1. rutile TiO₂, clean (110) surface, ordered monolayer of the thiol C6H5F9S (R-SH → RS* + H*, R = 1H,1H,2H,2H-perfluorohexyl, H* on a surface anion), packing density 2.61 molecules/nm², 1 per supercell: BEEF-vdW on rev-vdW-DF2 geometries (remark: not checked against measurements; sensitive to the slab's thickness) ΔE_rxn per molecule (vs uncoated surface + gas, negative if favourable) -0.94 eV
2. β-Si₃N₄(0001) (NH₂: 6.0 nm⁻², NH: 6.0 nm⁻²), band of the N-H stretch of weakly hydrogen-bonded NH bonded to two Si (one mode per cell) at the reacting site after the step Ru(dmbd)(CO)3 → Ru(dmbd)(CO)2* + CO (dmbd = 2,3-dimethylbutadiene), cell area 1.5 nm²: r2SCAN+rVV10 (remark: such values missed their lab check in r2SCAN+rVV10; the product may have lower forms) harmonic vibrational frequency 3453 cm⁻¹, harmonic vibrational frequency upon H-to-D isotopic substitution 2523 cm⁻¹
3. Si (Fd3̄m, No. 227), substitutional Mn on the Si site at a perfect 60° dislocation, Burgers vector 1/2⟨110⟩, line along ⟨110⟩, glide plane (111), core structure: glide set, with a 5/7 ring and its core atoms paired along the line, one defect per 15.4 Å of line: r2SCAN (remark: this method missed its lab check) Eb to the dislocation (q = +1, Eb > 0 attractive) 1.42 eV, Eb to the dislocation (q = -1, Eb > 0 attractive) 1.22 eV
4. Al1 N1, pair made of a Be substitutional on Al and a C substitutional on N (Be_{Al}–C_{N}), charge -1, spin 1/2, about C3v symmetry, nucleus: Al with 4 N at 1.89 to 1.93 Å, 2.94 Å from the atom with the most spin: PBEsol on HSE06 geometries (remark: the isotropic part lacks core polarization) isotropic hyperfine parameter a for ²⁷Al 2.56 MHz, axial part b of the aluminum-27 hyperfine interaction (A∥ = A_iso + 2b) 0.54 MHz
5. Ga1 Sb1 (F4̄3m, No. 216), struck Ga lattice atom, 144-atom simulation box at 0 K, one trajectory at recoil energy 24.8 eV, 4 bonded Sb neighbours, knock-on along [-1 0.15 0.55] at 46° to the direction towards one of them, Sb atom 4.9 Å forward along the recoil axis and 1.2 Å off it: r2SCAN molecular dynamics ΔE_pot at 5.39 fs (relative to the pristine crystal) 0.70 eV, ΔE_pot at 8.16 fs (relative to the pristine crystal) 1.51 eV, ΔE_pot at 12.41 fs (relative to the pristine crystal) 3.02 eV, ΔE_pot at 18.32 fs (relative to the pristine crystal) 4.48 eV, ΔE_pot at 25.96 fs (relative to the pristine crystal) 4.33 eV, ΔE_pot at 38.46 fs (relative to the pristine crystal) 6.50 eV
6. gallium zinc oxide (amorphous, 2 Ga per 1 Zn), O atom (bonded to 2 Ga and 1 Zn; 3.10 Å from the defect) (the higher in coupling of 2 such) at interstitial H (charge +1; as a hydroxyl; nearest metals Zn at 2.4 Å, Ga at 2.4 Å, Ga at 2.6 Å, Zn at 2.6 Å and Ga at 2.8 Å): HSE06 on r2SCAN geometries (remark: such values missed their lab check; a learned potential made the glass; includes a lasting rearrangement of the glass) C_Q (e²qQ/h) of ¹⁷O 5.62 MHz
7. Zr diffusion in bulk Cu: PBEsol (remark: the same calculation in r2SCAN missed its lab check) migration energy of the Zr–vacancy pair on Cu sites 0.71 eV
8. hydroxylated α-cristobalite SiO₂(101) (single silanols, 4.9 OH/nm²), gain peak (mostly the O-H stretch of OH bonded to B and Hf) in the infrared difference spectrum (after less before, reacting groups only, field normal to the surface, 20 cm-1 line width) of the step B-O-H* + HfCl4 → B-O-HfCl3* + HCl (earlier: BCl3 binds at O-H and loses Cl as HCl, then H2O replaces the grafted group's Cl with OH, releasing HCl (twice)), cell area 1.6 nm²: r2SCAN+rVV10 (remark: such values missed their lab check in r2SCAN+rVV10; the product may have lower forms) harmonic vibrational frequency 3768 cm⁻¹
9. amorphous 2:1:3 indium-gallium-zinc oxide, O atom (bonded to 1 Ga and 2 Zn; 2.87 Å from the defect) at an O vacancy holding one H (charge +1; as H on metal; the missing O was bonded to 1 Ga and 2 Zn; nearest metals Ga at 1.8 Å, Zn at 1.9 Å, Zn at 2.1 Å, Zn at 2.9 Å and Ga at 3.3 Å): HSE06 on r2SCAN geometries (remark: such values missed their lab check; a learned potential made the glass) C_Q (e²qQ/h) of ¹⁷O 3.95 MHz
10. gaseous ZnMe(CH2tBu), name: methyl(neopentyl)zinc: binary-encounter-Bethe (BEB) theory on Hartree-Fock orbitals with an ωB97M-V threshold (remark: this method missed its lab check) maximum total electron-impact ionization cross section 19.2 Å²
11. amorphous 4:1:1 indium-gallium-zinc oxide, O atom (bonded to 3 In; to 3 In and 1 Zn without the defect; 2.58 Å from the defect) at an O vacancy holding one H (charge +1; as H on metal; the missing O was bonded to 3 In; nearest metals In at 2.1 Å, In at 2.2 Å, In at 2.9 Å, In at 3.7 Å and In at 3.7 Å): r2SCAN (remark: not checked against measurements; a learned potential made the glass; without the cell's charged background, about 0.2 eV higher per unit of positive charge; with the core hole its sign may differ) initial-state O 1s core-level shift (CLS) from the mean O binding energy in the defect-free film -0.64 eV, initial-state contribution to the O 1s binding energy shift, referenced to the same atom with no defect present -0.17 eV
12. reaction ScCp3* → ScCp2* + (Cp)* on Al/Sc-terminated Al3Sc(111) precovered with 10.3 Sc per nm², surface cell area 2.03 nm²: harmonic transition-state theory on optB88-vdW//rev-vdW-DF2 (remark: the same calculation in rev-vdW-DF2 missed its lab check on clean surfaces' barriers; the program warned about an electronic state; only an estimate, as no saddle converged; may be too fast, as any rise to the separated fragments isn't counted) log10 of the reactive sticking probability at 300 °C 0.0
13. AlI adsorbed on Al/Cu-terminated θ-CuAl2(101): RPBE//rev-vdW-DF2 (remark: the same calculation in rev-vdW-DF2 missed its lab check) adsorbate binding energy (negative = attractive) -1.74 eV, formation energy relative to Al(s), HI(g) and H₂(g) -1.34 eV
14. product complex (PC) for the ligand exchange Al(CH₃)₂Cl(g) + SiF₄(g) → Al(CH₃)ClF(g) + SiF₃CH₃(g), singlet spin state: ωB97X-D3(BJ) entropy minus the summed entropies of the isolated reactants, all at 1 bar and 298 K -149.9 J/(mol K), Al–F bond length (additional bond between the reactants) 2.00 Å, Mayer bond order of the additional Al–F bond between the two reactants 0.34, Hirshfeld charge of the first reactant fragment 0.12 e
15. indium zinc oxide (amorphous, 1 In per 5 Zn), Zn atom (bonded to 4 O; 3.73 Å from the defect) at an O vacancy holding one H (charge -1; as H on metal; the missing O was bonded to 1 In and 3 Zn; nearest metals Zn at 1.8 Å, Zn at 2.0 Å, Zn at 2.2 Å, In at 2.7 Å and Zn at 3.0 Å): HSE06 on r2SCAN geometries (remark: such values missed their lab check; a learned potential made the glass; it may ionize in a larger cell; metals trap two of the electrons, and in HSE06 such forms are almost never as stable as charge +1; includes a lasting rearrangement of the glass) nuclear quadrupole coupling constant C_Q of ⁶⁷Zn -25.2 MHz
16. 4H-SiC (P6₃mc, No. 186), Rh interstitial (Rhᵢ), 4H polytype, charge +1, spin 1, about C3v symmetry, nucleus: C with 4 Si at 1.88 to 1.90 Å, 5.0 Å from the atom with the most spin, mean of 6 alike: HSE06 (remark: the ground state is unsure) smallest-magnitude principal value of the ¹³C hyperfine tensor 2.85 MHz, middle principal component of the carbon-13 HFC tensor (ordered by magnitude) 2.96 MHz, A(¹³C) principal value (largest in magnitude) 3.70 MHz, core spin-polarisation contribution to the ¹³C Fermi contact term -0.11 MHz
17. acetylacetonate release Ir(CH₂CH)(acac)* → Ir(CH₂CH)* + acac* on iridium (100), acac: acetylacetonate: RPBE//rev-vdW-DF2 (remark: this method puts whole depositions too far uphill) reaction energy with each species adsorbed separately -0.09 eV
18. monoclinic HfO₂, pair made of a Mg substitutional on Hf and a S substitutional on O (Mg_{Hf}–S_{O}), ground-state configuration in each charge state: DD-r2SCAN (remark: not checked against measurements) relaxation volume for q = -2, EF at the VBM 7.9 Å^3, relaxation volume ΔV_rel of the -2 charge state, Fermi energy at the conduction band edge 5.4 Å^3, biaxial strain coefficient of the formation energy ((001) plane, tensile strain positive) in charge state -2, Fermi energy at the valence-band maximum -264 meV/%, strain sensitivity of the charged-state formation energy at the VBM, q = -2, uniaxial tensile stress along [100], signed per unit tensile strain -108 meV/%
19. bare Ta(110), ordered monolayer of the amine C4H11N (R-NH2 → RNH2*, R = butyl), 3.72 molecules per nm², 2 per cell: BEEF-vdW on rev-vdW-DF2 geometries (remark: not checked against measurements) ΔE_rxn per molecule (vs uncoated surface + gas, negative if favourable) -0.94 eV, work function of the unfunctionalized surface 5.01 eV
20. θ-Al2O3 (C2/m), N on O's site, on the O site with 4 Al neighbours at a mean 1.93 Å, net spin 1 μB at charge 0 and 0 μB at charge -1, in a metastable form at charge 0: HSE06 configuration coordinate displacement ΔQ for the 0/-1 transition 1.81 amu^½ Å, maximum atomic displacement between charge states 0 and -1 0.18 Å
21. bixbyite In2O3 (Ia-3), N on O's site, net spin 0 μB at charge +1 and 1 μB at charge 0: DD-r2SCAN (remark: one charge is never the lowest (negative U); a lower electronic state was found; from an extrapolated curve; such values missed their lab check) Franck–Condon shift dFC in charge state 0, from the geometry of charge state +1 4.10 eV
22. rock-salt MgO with 2 Nb for Mg and 6 Li for Mg in 16 formula units, lowest arrangement found, stress-free, space group Fmmm, pseudocubic axes a ≤ b ≤ c, single domain at 0 K and fixed strain: r2SCAN+rVV10 with PBEsol's Born charges and ε∞ (remark: this method missed its lab check; r2SCAN+rVV10 misses the rise in permittivity seen in real (Be,Mg)O films) smallest principal component of the static permittivity tensor 13.3, median eigenvalue of the static permittivity tensor εs 14.6, highest principal value of the static permittivity tensor 15.8
23. amorphous 1:3:6 indium-gallium-zinc oxide, O atom (bonded to 2 In and 1 Zn; 3.04 Å from the defect) at an O vacancy with one H 4.0 Å away (charge -1; as H on metal; the missing O was bonded to 2 Ga and 2 Zn; the metals nearest to the vacant site are Ga at 1.3 Å, Zn at 1.8 Å, Zn at 2.0 Å, Zn at 3.1 Å and Ga at 3.6 Å): HSE06 on r2SCAN geometries (remark: such values missed their lab check; a learned potential made the glass; metals trap two of the electrons, and in HSE06 such forms are almost never as stable as charge +1; includes a lasting rearrangement of the glass) C_Q (e²qQ/h) of ¹⁷O -4.50 MHz
24. gaseous Mg(OH)(Me-amd), name: (N,N'-dimethylacetamidinato)(hydroxo)magnesium: binary-encounter-Bethe (BEB) theory on G0W0 levels//ωB97X-D3(BJ) (remark: this method missed its lab check) maximum total electron-impact ionization cross section 20.4 Å²
25. 1T-PtSe₂-monolayer-supported Mn6 cluster, lowest-energy structure found, unreacted with the surface: PBEsol (remark: the same calculation in r2SCAN+rVV10 missed its lab check; rests on an intact structure that is metastable against reacting with the surface; a cluster reacted with the surface in this method; its magnetic state differs between methods; the flat form isn't level) average binding energy per atom of the supported cluster, free-atom reference (positive = bound) 2.68 eV
26. gas-phase dissociation TaCl4(Me-amd)⁻ → TaCl3(Me-amd) + Cl⁻, Me-amd: N,N'-dimethylacetamidinato: ωB97M-V//ωB97X-D3(BJ) (remark: not checked against measurements) E_diss at 0 K 2.23 eV
27. cubic Y₂O₃ (Ia3̄, No. 206), diffusion of interstitial Ag, path: the lowest for long-range travel, charge +1: HSE06 (remark: not checked against measurements) migration energy barrier 0.54 eV
28. rutile SnO₂ (P4₂/mnm, No. 136), Ir substitutional on Sn (Ir_{Sn}), charge +2, spin 1/2, about D2h symmetry, nucleus: O with 1 Ir at 1.95 Å and 2 Sn at 2.11 to 2.16 Å, 1.95 Å from the atom with the most spin, mean of 4 alike: HSE06 isotropic ¹⁷O HFCC -11.0 MHz, electron–nuclear dipolar coupling constant T for ¹⁷O (A∥ = A_iso + 2T) -18.7 MHz, oxygen-17 quadrupole coupling constant (QCC) -5.03 MHz, asymmetry of the EFG tensor 0.77, spin-up minus spin-down electron count in the atom's Voronoi cell 0.110 electrons, net s-electron spin within the atom's projector augmented-wave sphere 0.002 electrons
29. m-ZrO₂, Ru substitutional on Zr (Ru_{Zr}), charge -3, spin 1/2, about C1 symmetry, nucleus: Zr with 7 O at 2.01 to 2.30 Å and 1 Ru at 2.79 Å, 2.79 Å from the atom with the most spin: DD-PBE0 on HSE06 geometries (remark: this charge is never the stable one) spin-up minus spin-down electron count in the atom's Voronoi cell -0.022 electrons
30. heavily beryllium-doped BAs (F-43m, 1.1×10²¹ dopant atoms/cm³ on 3.12% of the boron sites), regularly spaced neutral dopants, constrained to the pristine r2SCAN cell, no SO coupling: TASK on r2SCAN geometries (remark: not checked against measurements) height of the valence-band maximum (VBM) above the Fermi energy 0.426 eV, conduction band minimum relative to the Fermi level 1.949 eV
31. indium gallium oxide (amorphous, 1 In per 2 Ga), O atom (bonded to 3 Ga; 3.59 Å from the defect) at an O vacancy (charge +2; the missing O was bonded to 1 In and 2 Ga; nearest metals Ga at 2.0 Å, Ga at 2.3 Å, In at 2.5 Å, Ga at 2.9 Å and Ga at 3.1 Å): LAK on r2SCAN geometries (remark: such values missed their lab check; a learned potential made the glass; the sign means little, as η is near 1) C_Q (e²qQ/h) of ¹⁷O 5.03 MHz
32. monoclinic Ga₂O₃, pair made of a C substitutional on O and a missing O atom (C_{O}–v_{O}), on O bonded to 4 Ga at 2.01 Å on average and O bonded to 3 Ga at 1.87 Å on average, magnetization 1 μB per cell at charge +3 and 0 μB per cell at charge +2: HISS (remark: one charge is never the lowest (negative U); the pair isn't bound at some charges) configuration coordinate displacement ΔQ for the +3/+2 transition 2.57 amu^½ Å, maximum atomic displacement between charge states +3 and +2 0.16 Å